{"compound": "Sr3NbO4", "space_group": "Pm-3m", "method": "DFT (PBEsol)", "calculated electronic band gap [eV]": 0.00}